[hybrid DFT (HSE06)] monoclinic HfO2 (P21/c), Zr on Hf's site next to a vacancy of O, on the O site with 3 Hf neighbours at a mean 2.08 Å, net spin 0 μB at charge +2 and 1 μB at charge +1: offset ΔQ of the potential energy curve minima for charge states +2 and +1 = 3.23 amu^½ Å, maximum atomic displacement between charge states +2 and +1 = 0.21 angstrom
[hybrid DFT (HSE06)] interstitial H near the interface of SiO2 on Si(110), 3.4 Å into the Si from interface 2, bonded to 2 Si at charge +1, bonded to 1 Si at charge -1 (remark: one site in one model; its depth differs with its charge; this method missed its lab check; includes rebonding): total mass-weighted displacement, +1/-1 = 6.0 amu^½ Å
[DFT (r2SCAN)] HfZrO4 (Pc), Cu on Hf's site, net spin 1 μB at charge -2 and 0 μB at charge -3: offset ΔQ of the potential energy curve minima for charge states -2 and -3 = 5.51 amu^½ Å, maximum atomic displacement between charge states -2 and -3 = 0.63 angstrom
[HISS] 4H-SiC, Ir on the Si site, at a hexagonal (h) Si lattice site, total spin moment 0 μB in the +1 charge state and 1 μB in the 0 charge state: offset ΔQ of the potential energy curve minima for charge states +1 and 0 = 0.67 amu^½ Å, maximum atomic displacement between charge states +1 and 0 = 0.09 angstrom
[DFT (r2SCAN)] GaN, Pb on the Ga site, spin-polarized, total moment 1 μB at charge state 0 and 0 μB at charge state -1 (remark: one charge would lose its carrier to a band): offset ΔQ of the potential energy curve minima for charge states 0 and -1 = 1.40 amu^½ Å, maximum atomic displacement between charge states 0 and -1 = 0.19 angstrom
[DFT (r2SCAN)] α-quartz SiO2 (P3221), Y on Si's site, net spin 2 μB at charge +1 and 1 μB at charge 0 (remark: it has rearranged away from the named sites; the same atoms are lower as another defect): offset ΔQ of the potential energy curve minima for charge states +1 and 0 = 6.44 amu^½ Å, maximum atomic displacement between charge states +1 and 0 = 0.50 angstrom
[DFT (r2SCAN)] alpha-Al2O3 (R-3c), interstitial Ru, net spin 2 μB at charge 0 and 1 μB at charge -1 (remark: the spin is unsure; one charge is never the lowest (negative U)): offset ΔQ of the potential energy curve minima for charge states 0 and -1 = 11.19 amu^½ Å, maximum atomic displacement between charge states 0 and -1 = 0.96 angstrom
[DD-r2SCAN] monoclinic InGaZnO4 (P2/m), F in an interstitial position, cation-ordered cell, M = 1 μB at charge 0, M = 0 μB at charge -1: offset ΔQ of the potential energy curve minima for charge states 0 and -1 = 5.07 amu^½ Å, maximum atomic displacement between charge states 0 and -1 = 0.61 angstrom
[DFT (r2SCAN)] beta-Si3N4 (P63/m), interstitial Fe, net spin 2 μB at charge 0 and 3 μB at charge -1, in a metastable form at charge 0 (remark: a lower electronic state was found): offset ΔQ of the potential energy curve minima for charge states 0 and -1 = 3.62 amu^½ Å, maximum atomic displacement between charge states 0 and -1 = 0.44 angstrom
[hybrid DFT (HSE06)] diamond (C), substitutional F, spin-polarized, total moment 0 μB at charge state +1 and 1 μB at charge state 0: offset ΔQ of the potential energy curve minima for charge states +1 and 0 = 0.72 amu^½ Å, maximum atomic displacement between charge states +1 and 0 = 0.15 angstrom
[hybrid DFT (HSE06)] interstitial Hf near the interface of monoclinic HfO2(001) on amorphous SiO2, 1.1 Å into the amorphous SiO2 from interface 2, bonded to 5 O at charge +4, bonded to 6 O at charge -2 (remark: one site in one model; includes a wider rearrangement of the stack; the defect moves or rebonds away from this site; this method missed its lab check; includes rebonding): total mass-weighted displacement, 0/-2 = 12.5 amu^½ Å
[HISS] AlN, vacancy-Be pair (V_{Al}–Be_{Al}), spin-polarized, total moment 0 μB at charge state 0 and 1 μB at charge state -1 (remark: the spin is unsure; may be a broken-symmetry spin state): offset ΔQ of the potential energy curve minima for charge states 0 and -1 = 1.30 amu^½ Å, maximum atomic displacement between charge states 0 and -1 = 0.14 angstrom
[HISS] beta-Ga2O3 (C2/m), Te on the O site, O site in a shell of 3 Ga, mean radius 1.91 Å, charge states +6 and +5 with net moments of 0 μB and 1 μB respectively, the +6 state being metastable (remark: it has rearranged away from the named sites; the same atoms are lower as another defect; one charge is never the lowest (negative U); an unsure charge correction): offset ΔQ of the potential energy curve minima for charge states +6 and +5 = 4.04 amu^½ Å, maximum atomic displacement between charge states +6 and +5 = 0.50 angstrom
[HISS] Si, Ge–vacancy pair (V_{Si}–Ge_{Si}), spin-polarized, total moment 0 μB at charge state +2 and 1 μB at charge state +1: offset ΔQ of the potential energy curve minima for charge states +2 and +1 = 1.53 amu^½ Å, maximum atomic displacement between charge states +2 and +1 = 0.12 angstrom
[DFT (r2SCAN)] monoclinic ZrO2, Te on the O site, O site in a shell of 4 Zr, mean radius 2.21 Å, charge states +3 and +2 with net moments of 1 μB and 0 μB respectively, the +2 state being metastable (remark: it has rearranged away from the named sites; one charge is never the lowest (negative U)): offset ΔQ of the potential energy curve minima for charge states +3 and +2 = 3.16 amu^½ Å, maximum atomic displacement between charge states +3 and +2 = 0.26 angstrom
[DD-r2SCAN] hexagonal La2O3, H in an interstitial position, spin-polarized, total moment 0 μB at charge state +1 and 1 μB at charge state 0 (remark: one charge is never the lowest (negative U)): offset ΔQ of the potential energy curve minima for charge states +1 and 0 = 2.87 amu^½ Å, maximum atomic displacement between charge states +1 and 0 = 0.12 angstrom
[hybrid DFT (HSE06)] an O vacancy near the interface of SiO2 on 4H-SiC(11-20), 4.9 Å into the amorphous SiO2 from interface 1, at a site bonded to 2 Si (remark: one site in one model; not converged with the cell's size; this method missed its lab check; includes rebonding): total mass-weighted displacement, +2/0 = 19.7 amu^½ Å
[HISS] zinc-blende Si0.5Ge0.5, vacancy-B pair (V_{Si}–B_{Ge}), chemically ordered alloy, total spin moment of 1 μ_B in the 0 charge state and 2 μ_B in the -1 charge state (remark: the spin is unsure): offset ΔQ of the potential energy curve minima for charge states 0 and -1 = 3.41 amu^½ Å, maximum atomic displacement between charge states 0 and -1 = 0.21 angstrom
[hybrid DFT (HSE06)] an N vacancy near the interface of Si3N4 on Si(111), 5.1 Å into the amorphous Si3N4 from interface 2, at a site bonded to 3 Si (remark: one site in one model; one charge is only metastable; not converged with the cell's size; this method missed its lab check; includes rebonding): total mass-weighted displacement, +1/0 = 6.4 amu^½ Å